free pair of neutral vanadium and indium atoms, lowest electronic state found, classical scattering by the repulsive part of the potential, by centre-of-mass energy / scalar-relativistic MP2 (remark: not checked against measurements; less sure, as one determinant describes the pair poorly) / momentum-transfer cross section (at 100 eV): 4.44 Å² / momentum-transfer cross section (at 300 eV): 2.66 Å² / momentum-transfer cross section (at 1000 eV): 1.42 Å² / momentum-transfer cross section (at 3000 eV): 0.739 Å²